{"compound": "monoclinic ZrO2", "space_group": "P21/c", "system": "Cl on O's site next to Ge on Zr's site, in its lowest form at each charge", "method": "DFT-r2SCAN", "remark": "not checked against measurements", "relaxation volume (charge +1, Fermi level at the valence band top) [Å³]": 6.9, "relaxation volume (charge +1, Fermi level at the conduction band bottom) [Å³]": 7.0, "slope of the formation energy with tensile biaxial strain in the (001) plane (charge +1, Fermi level at the valence band top) [meV/%]": 41, "slope of the formation energy with tensile strain under uniaxial stress along [100] (charge +1, Fermi level at the valence band top) [meV/%]": 6}
{"compound": "monoclinic Ga2O3", "system": "substitutional chlorine impurity at the oxygen site paired with a substitutional zinc impurity at the gallium site, minimum-energy configuration at every charge state", "method": "DD-r2SCAN", "remark": "not checked against measurements", "relaxation volume (charge 0) [Å³]": 10.8, "slope of the formation energy with tensile biaxial strain in the (001) plane (charge 0) [meV/%]": -161, "slope of the formation energy with tensile strain under uniaxial stress along [100] (charge 0) [meV/%]": -22}
{"compound": "alpha-Al2O3", "space_group": "R-3c", "system": "substitutional silicon impurity at the aluminum site paired with a substitutional silicon impurity at the aluminum site, minimum-energy configuration at every charge state", "method": "DFT-HSE06", "remark": "not checked against measurements", "relaxation volume (charge -2, Fermi level at the valence band top) [Å³]": 21.5, "relaxation volume (charge -2, Fermi level at the conduction band bottom) [Å³]": 5.1, "slope of the formation energy with tensile biaxial strain in the (001) plane (charge -2, Fermi level at the valence band top) [meV/%]": -752, "slope of the formation energy with tensile strain under uniaxial stress along [100] (charge -2, Fermi level at the valence band top) [meV/%]": -264}
{"compound": "α-quartz SiO2", "space_group": "P3_221", "system": "substitutional boron impurity at the silicon site paired with a substitutional gallium impurity at the silicon site, minimum-energy configuration at every charge state", "method": "DD-r2SCAN", "remark": "the pair may not be bound; not checked against measurements", "relaxation volume (charge -2, Fermi level at the valence band top) [Å³]": -5.5, "relaxation volume (charge -2, Fermi level at the conduction band bottom) [Å³]": -46.9, "slope of the formation energy with tensile biaxial strain in the (001) plane (charge -2, Fermi level at the valence band top) [meV/%]": 3, "slope of the formation energy with tensile strain under uniaxial stress along [100] (charge -2, Fermi level at the valence band top, minimum over orientations) [meV/%]": -23, "slope of the formation energy with tensile strain under uniaxial stress along [100] (charge -2, Fermi level at the valence band top, maximum over orientations) [meV/%]": 27}
{"compound": "rock-salt TaC", "space_group": "Fm-3m", "system": "Nb on Ta's site", "method": "DFT-r2SCAN", "remark": "not checked against measurements", "relaxation volume [Å³]": 0.3, "slope of the formation energy with tensile biaxial strain in the (001) plane [meV/%]": -11, "slope of the formation energy with tensile strain under uniaxial stress along [100] [meV/%]": -5}
{"compound": "m-HfO2", "system": "substitutional lanthanum impurity at the hafnium site paired with a substitutional niobium impurity at the hafnium site, minimum-energy configuration at every charge state", "method": "DFT-r2SCAN", "remark": "not checked against measurements", "relaxation volume (charge -1, Fermi level at the valence band top) [Å³]": 12.8, "relaxation volume (charge -1, Fermi level at the conduction band bottom) [Å³]": 11.9}
{"compound": "zinc blende GaP", "space_group": "F-43m", "system": "substitutional cadmium impurity at the gallium site paired with a substitutional silicon impurity at the gallium site, minimum-energy configuration at every charge state", "method": "DD-r2SCAN", "remark": "not checked against measurements", "relaxation volume (charge 0) [Å³]": 5.0, "slope of the formation energy with tensile biaxial strain in the (001) plane (charge 0, minimum over orientations) [meV/%]": -40, "slope of the formation energy with tensile biaxial strain in the (001) plane (charge 0, maximum over orientations) [meV/%]": -29, "slope of the formation energy with tensile strain under uniaxial stress along [110] (charge 0, minimum over orientations) [meV/%]": -21, "slope of the formation energy with tensile strain under uniaxial stress along [110] (charge 0, maximum over orientations) [meV/%]": -13}
{"compound": "4H-SiC", "space_group": "P63mc", "system": "C on Si's site next to C on Si's site, in its lowest form at each charge", "method": "DFT-HSE06", "remark": "the pair may not be bound; not checked against measurements", "relaxation volume (charge 0) [Å³]": -19.9, "slope of the formation energy with tensile biaxial strain in the (001) plane (charge 0) [meV/%]": 528, "slope of the formation energy with tensile strain under uniaxial stress along [100] (charge 0, minimum over orientations) [meV/%]": 202, "slope of the formation energy with tensile strain under uniaxial stress along [100] (charge 0, maximum over orientations) [meV/%]": 221}
{"compound": "diamond cubic Si", "space_group": "Fd-3m", "system": "substitutional aluminum paired with substitutional gold, minimum-energy configuration at every charge state", "method": "DD-r2SCAN", "relaxation volume (charge -1, Fermi level at the valence band top) [Å³]": 6.8, "relaxation volume (charge -1, Fermi level at the conduction band bottom) [Å³]": 9.6, "slope of the formation energy with tensile biaxial strain in the (001) plane (charge -1, Fermi level at the valence band top, minimum over orientations) [meV/%]": -97, "slope of the formation energy with tensile biaxial strain in the (001) plane (charge -1, Fermi level at the valence band top, maximum over orientations) [meV/%]": -31, "slope of the formation energy with tensile strain under uniaxial stress along [110] (charge -1, Fermi level at the valence band top, minimum over orientations) [meV/%]": -124, "slope of the formation energy with tensile strain under uniaxial stress along [110] (charge -1, Fermi level at the valence band top, maximum over orientations) [meV/%]": 33}
{"compound": "2H-AlN", "system": "substitutional boron impurity at the aluminum site paired with a substitutional scandium impurity at the aluminum site, minimum-energy configuration at every charge state", "method": "DFT-HSE06", "remark": "not checked against measurements", "relaxation volume (charge 0) [Å³]": -3.5, "slope of the formation energy with tensile biaxial strain in the (001) plane (charge 0) [meV/%]": 20, "slope of the formation energy with tensile strain under uniaxial stress along [100] (charge 0, minimum over orientations) [meV/%]": -9, "slope of the formation energy with tensile strain under uniaxial stress along [100] (charge 0, maximum over orientations) [meV/%]": 18}
{"compound": "wurtzite GaN", "system": "substitutional oxygen impurity at the nitrogen site paired with a substitutional tin impurity at the gallium site, minimum-energy configuration at every charge state", "method": "DD-r2SCAN", "remark": "the pair may not be bound; not checked against measurements", "relaxation volume (charge +2, Fermi level at the valence band top) [Å³]": 8.0, "relaxation volume (charge +2, Fermi level at the conduction band bottom) [Å³]": 20.1, "slope of the formation energy with tensile biaxial strain in the (001) plane (charge +2, Fermi level at the valence band top) [meV/%]": -227, "slope of the formation energy with tensile strain under uniaxial stress along [100] (charge +2, Fermi level at the valence band top, minimum over orientations) [meV/%]": -80, "slope of the formation energy with tensile strain under uniaxial stress along [100] (charge +2, Fermi level at the valence band top, maximum over orientations) [meV/%]": -75}
{"compound": "wurtzite ZnO", "system": "substitutional lead impurity at the zinc site, minimum-energy configuration at every charge state", "method": "DFT-r2SCAN", "remark": "not checked against measurements", "relaxation volume (charge +1, Fermi level at the valence band top) [Å³]": 14.4, "relaxation volume (charge +1, Fermi level at the conduction band bottom) [Å³]": 16.1, "slope of the formation energy with tensile biaxial strain in the (001) plane (charge +1, Fermi level at the valence band top) [meV/%]": -147, "slope of the formation energy with tensile strain under uniaxial stress along [100] (charge +1, Fermi level at the valence band top) [meV/%]": -39}
{"compound": "hcp Co", "system": "substitutional vanadium paired with a single vacancy, lowest-energy structure on the migration pathway", "method": "RPBE", "remark": "a rival form or path lies close; this method missed its lab check", "relaxation volume [Å³]": -1.9}
{"compound": "C-type Sc2O3", "system": "hydrogen interstitial, lowest-energy structure on the migration pathway", "method": "DFT-HSE06", "remark": "a rival form or path lies close; not checked against measurements", "relaxation volume (charge -1, Fermi level at the valence band top) [Å³]": 3.7, "relaxation volume (charge -1, Fermi level at the conduction band bottom) [Å³]": 2.4}
{"compound": "HfZrO4", "space_group": "Pc", "system": "N on O's site next to Ta on Hf's site, an ordered alloy, in its lowest form at each charge", "method": "DD-r2SCAN", "remark": "not checked against measurements", "relaxation volume (charge -2, Fermi level at the valence band top) [Å³]": 5.4, "relaxation volume (charge -2, Fermi level at the conduction band bottom) [Å³]": 1.1, "slope of the formation energy with tensile biaxial strain in the (001) plane (charge -2, Fermi level at the valence band top) [meV/%]": -71, "slope of the formation energy with tensile strain under uniaxial stress along [100] (charge -2, Fermi level at the valence band top) [meV/%]": 21}
{"compound": "cassiterite (SnO2)", "system": "substitutional zirconium impurity at the tin site paired with the tin vacancy, lowest-energy structure on the migration pathway", "method": "DFT-PBEsol", "remark": "not checked against measurements", "relaxation volume (charge -4, Fermi level at the valence band top) [Å³]": 14.3, "relaxation volume (charge -4, Fermi level at the conduction band bottom) [Å³]": -20.0}
{"compound": "cubic CdTe", "system": "substitutional fluorine impurity at the tellurium site paired with the cadmium vacancy, minimum-energy configuration at every charge state", "method": "DFT-HSE06", "remark": "not checked against measurements", "relaxation volume (charge -1, Fermi level at the valence band top) [Å³]": -27.2, "relaxation volume (charge -1, Fermi level at the conduction band bottom) [Å³]": -40.9, "slope of the formation energy with tensile biaxial strain in the (001) plane (charge -1, Fermi level at the valence band top, minimum over orientations) [meV/%]": 33, "slope of the formation energy with tensile biaxial strain in the (001) plane (charge -1, Fermi level at the valence band top, maximum over orientations) [meV/%]": 76, "slope of the formation energy with tensile strain under uniaxial stress along [110] (charge -1, Fermi level at the valence band top, minimum over orientations) [meV/%]": 15, "slope of the formation energy with tensile strain under uniaxial stress along [110] (charge -1, Fermi level at the valence band top, maximum over orientations) [meV/%]": 61}
{"compound": "quartz-type GeO2", "system": "substitutional nitrogen impurity at the oxygen site paired with a substitutional phosphorus impurity at the germanium site, minimum-energy configuration at every charge state", "method": "DD-r2SCAN", "remark": "the pair may not be bound; not checked against measurements", "relaxation volume (charge +1, Fermi level at the valence band top) [Å³]": -8.7, "relaxation volume (charge +1, Fermi level at the conduction band bottom) [Å³]": -1.1}
{"compound": "Cu2O", "space_group": "Pn-3m", "system": "substitutional nitrogen impurity at the oxygen site paired with a substitutional nitrogen impurity at the oxygen site, minimum-energy configuration at every charge state", "method": "DFT-r2SCAN", "remark": "the spin is unsure; not checked against measurements", "relaxation volume (charge 0) [Å³]": -2.6}
{"compound": "bixbyite In2O3", "space_group": "Ia-3", "system": "substitutional tin impurity at the indium site paired with a substitutional zinc impurity at the indium site, minimum-energy configuration at every charge state", "method": "DFT-HSE06", "remark": "not checked against measurements", "relaxation volume (charge 0) [Å³]": -5.9, "slope of the formation energy with tensile biaxial strain in the (001) plane (charge 0, minimum over orientations) [meV/%]": 62, "slope of the formation energy with tensile biaxial strain in the (001) plane (charge 0, maximum over orientations) [meV/%]": 67, "slope of the formation energy with tensile strain under uniaxial stress along [110] (charge 0, minimum over orientations) [meV/%]": 6, "slope of the formation energy with tensile strain under uniaxial stress along [110] (charge 0, maximum over orientations) [meV/%]": 39}
{"compound": "zinc blende GaAs", "space_group": "F-43m", "system": "arsenic antisite on the gallium site paired with a substitutional carbon impurity at the arsenic site, minimum-energy configuration at every charge state", "method": "DD-r2SCAN", "relaxation volume (charge +1, Fermi level at the valence band top) [Å³]": -23.6, "relaxation volume (charge +1, Fermi level at the conduction band bottom) [Å³]": -5.3, "slope of the formation energy with tensile biaxial strain in the (001) plane (charge +1, Fermi level at the valence band top) [meV/%]": 126, "slope of the formation energy with tensile strain under uniaxial stress along [110] (charge +1, Fermi level at the valence band top, minimum over orientations) [meV/%]": 60, "slope of the formation energy with tensile strain under uniaxial stress along [110] (charge +1, Fermi level at the valence band top, maximum over orientations) [meV/%]": 65}
{"compound": "alpha-Ge", "system": "substitutional carbon paired with substitutional sulfur, minimum-energy configuration at every charge state", "method": "DFT-r2SCAN", "relaxation volume (charge +1, Fermi level at the valence band top) [Å³]": -16.0, "relaxation volume (charge +1, Fermi level at the conduction band bottom) [Å³]": -8.6, "slope of the formation energy with tensile biaxial strain in the (001) plane (charge +1, Fermi level at the valence band top) [meV/%]": 93, "slope of the formation energy with tensile strain under uniaxial stress along [110] (charge +1, Fermi level at the valence band top, minimum over orientations) [meV/%]": -16, "slope of the formation energy with tensile strain under uniaxial stress along [110] (charge +1, Fermi level at the valence band top, maximum over orientations) [meV/%]": 107}
{"compound": "anatase TiO2", "space_group": "I4_1/amd", "system": "bromine interstitial, lowest-energy structure on the migration pathway", "method": "DFT-HSE06", "remark": "not checked against measurements", "relaxation volume (charge +1, Fermi level at the valence band top) [Å³]": 13.5, "relaxation volume (charge +1, Fermi level at the conduction band bottom) [Å³]": 13.3}
{"compound": "HfSiO4", "space_group": "I4_1/amd", "system": "substitutional boron impurity at the silicon site paired with a substitutional nitrogen impurity at the oxygen site, minimum-energy configuration at every charge state", "method": "DFT-HSE06", "remark": "not checked against measurements", "relaxation volume (charge -1, Fermi level at the valence band top) [Å³]": -4.0, "relaxation volume (charge -1, Fermi level at the conduction band bottom) [Å³]": -8.0}